First-principles data

CuScSe2 [C2/m, No. 12] by r2SCAN meta-GGA → cell volume per atom 21 Å3/atom